NiZnGa4 [C2/m], -2.25% biaxial strain in the (001) plane, other dimensions held
functional: GGA-PBE
density of electronic states g(E) within roughly 0.2 eV on either side of the Fermi level: 0.305 states/eV per atom

AlCo2LiO4 [C2/m]
functional: GGA-PBEsol
density of electronic states g(E) within roughly 0.2 eV on either side of the Fermi level: 0.424 states/eV per atom
spin polarization ratio near the Fermi energy: -100 %
largest on-site spin moment: 2.506 μ_B

SnZn2Cd [F-43m]
functional: r²SCAN+D3(BJ)
remark: doubtful: the k-mesh, or the interpolation on it, may be too coarse
density of electronic states g(E) within roughly 0.2 eV on either side of the Fermi level: 0.324 states/eV per atom

Bi3InGa2 [P-3m1]
functional: GGA-PBEsol
density of electronic states g(E) within roughly 0.2 eV on either side of the Fermi level: 0.500 states/eV per atom

L21 FeRu2Si, same cell size and shape as Ru2GeSi
functional: DFT-LDA
remark: doubtful
density of electronic states g(E) within roughly 0.2 eV on either side of the Fermi level: 0.873 states/eV per atom

inverse Heusler CoMn2Ge [F-43m]
functional: GGA-PBE
remark: doubtful
density of electronic states g(E) within roughly 0.2 eV on either side of the Fermi level: 0.809 states/eV per atom
average Fermi velocity: 1.269 10⁵ m/s
spin polarization ratio near the Fermi energy: 96.89 %
largest on-site spin moment: 2.806 μ_B

Sn7Ge [P-43m], -1.5% biaxial strain in the (110) plane
functional: DFT-LDA
density of electronic states g(E) within roughly 0.2 eV on either side of the Fermi level: 0.042 states/eV per atom
strain energy per atom: 4.440 meV atom⁻¹
average in-plane stress (tensile positive): -1.549 GPa

D03 SnCu3
functional: PW91
density of electronic states g(E) within roughly 0.2 eV on either side of the Fermi level: 0.211 states/eV per atom
average Fermi velocity: 12.44 10⁵ m/s

Fe2PBr [R-3m], 6 GPa
functional: GGA-PBE
remark: doubtful
density of electronic states g(E) within roughly 0.2 eV on either side of the Fermi level: 0.463 states/eV per atom
spin polarization ratio near the Fermi energy: -51.33 %

PdPtIr2Si4 [Pm], +1.6% biaxial (001) strain at constant perpendicular cell length
functional: GGA-PBEsol
density of electronic states g(E) within roughly 0.2 eV on either side of the Fermi level: 0.169 states/eV per atom
strain energy per atom: 10.38 meV atom⁻¹
average in-plane stress (tensile positive): 7.100 GPa

ZrW4N5 [I4/m]
functional: SCAN
remark: doubtful
density of electronic states g(E) within roughly 0.2 eV on either side of the Fermi level: 0.329 states/eV per atom

PtSr2O2S2 [Imm2], -0.5% [001] uniaxial strain
functional: GGA-PBEsol
remark: doubtful
density of electronic states g(E) within roughly 0.2 eV on either side of the Fermi level: 0.169 states/eV per atom

CoNi2Si6 [P-3m1]
functional: r²SCAN
density of electronic states g(E) within roughly 0.2 eV on either side of the Fermi level: 0.165 states/eV per atom

Ni3Pd3CoMn [P-4m2]
functional: GGA-PBEsol
density of electronic states g(E) within roughly 0.2 eV on either side of the Fermi level: 1.111 states/eV per atom
spin polarization ratio near the Fermi energy: -65.66 %
largest on-site spin moment: 3.665 μ_B

HfTiGe2Si2 [C2]
functional: GGA-PBEsol
density of electronic states g(E) within roughly 0.2 eV on either side of the Fermi level: 0.351 states/eV per atom

Si3GeSn2 [Imm2], -1.6% [001] uniaxial strain
functional: r²SCAN
density of electronic states g(E) within roughly 0.2 eV on either side of the Fermi level: 0.038 states/eV per atom

Mo2P3F3 [Cmmm], at 6 GPa
functional: r²SCAN
density of electronic states g(E) within roughly 0.2 eV on either side of the Fermi level: 0.373 states/eV per atom

alpha-CoI2 [P-3m1]
functional: LDA (VWN)
remark: not the ground state
density of electronic states g(E) within roughly 0.2 eV on either side of the Fermi level: 2.200 states/eV per atom
average Fermi velocity: 0.789 10⁵ m/s
spin polarization ratio near the Fermi energy: -62.61 %
largest on-site spin moment: 2.208 μ_B

Nb2HfCN2 [I4/mmm]
functional: GGA-PBEsol
density of electronic states g(E) within roughly 0.2 eV on either side of the Fermi level: 0.421 states/eV per atom
orientationally averaged unscreened plasma frequency: 8.387 eV
intraband plasma frequency ωp (E ∥ ab): 8.507 eV
intraband plasma frequency ωp (E ∥ c): 8.143 eV
bulk resistivity × MFP, directional mean: 6.065 10⁻¹⁶ Ω m²
basal-plane ρλ: 6.016 10⁻¹⁶ Ω m²

Pd2Ni2GeSi3 [Pm], +1.5% biaxial strain in the (001) plane
functional: GGA-PBE
density of electronic states g(E) within roughly 0.2 eV on either side of the Fermi level: 0.310 states/eV per atom

NiPdTi2Si4 [Pm], +1.2% [001] uniaxial strain
functional: GGA-PBE
density of electronic states g(E) within roughly 0.2 eV on either side of the Fermi level: 0.466 states/eV per atom

Zn5Se2Te3 [C2/m]
functional: DFT-LDA
density of electronic states g(E) within roughly 0.2 eV on either side of the Fermi level: 0.404 states/eV per atom

Ni6NbTa [Pmm2]
functional: WC
density of electronic states g(E) within roughly 0.2 eV on either side of the Fermi level: 0.651 states/eV per atom

fluorite-type Al2Cu [Fm-3m], +0.5% biaxial strain in the (111) plane
functional: GGA-PBE
density of electronic states g(E) within roughly 0.2 eV on either side of the Fermi level: 0.288 states/eV per atom
average Fermi velocity: 11.29 10⁵ m/s
strain energy per atom: 0.482 meV atom⁻¹
average in-plane stress (tensile positive): 0.983 GPa

CrV3O6 [R3m]
functional: PBEsol+U
density of electronic states g(E) within roughly 0.2 eV on either side of the Fermi level: 0.501 states/eV per atom

TiSrN2 [P-6m2]
functional: GGA-PBE
density of electronic states g(E) within roughly 0.2 eV on either side of the Fermi level: 0.219 states/eV per atom
average Fermi velocity: 2.248 10⁵ m/s

TaTiSi2 [P-6m2]
functional: GGA-PBEsol
density of electronic states g(E) within roughly 0.2 eV on either side of the Fermi level: 0.419 states/eV per atom
average Fermi velocity: 6.561 10⁵ m/s

CuSiO3 [Pmn21], 1.5 GPa
functional: r²SCAN+D4
density of electronic states g(E) within roughly 0.2 eV on either side of the Fermi level: 0.293 states/eV per atom

NbSTe [P-6m2], +3.6% shear deformation between [1-100] and [0001]
functional: PBE+D3(BJ)
density of electronic states g(E) within roughly 0.2 eV on either side of the Fermi level: 1.148 states/eV per atom
strain energy per atom: 1.016 meV atom⁻¹
stress in shear: 0.387 GPa

RuPd3Pt2Si3 [Pm], -0.75% [100] uniaxial strain
functional: GGA-PBE
density of electronic states g(E) within roughly 0.2 eV on either side of the Fermi level: 0.407 states/eV per atom

NiMo2TiSi4 [Pm]
functional: GGA-PBE
density of electronic states g(E) within roughly 0.2 eV on either side of the Fermi level: 0.500 states/eV per atom

InBAsSb [Pmm2]
functional: SCAN
density of electronic states g(E) within roughly 0.2 eV on either side of the Fermi level: 0.454 states/eV per atom
average Fermi velocity: 6.606 10⁵ m/s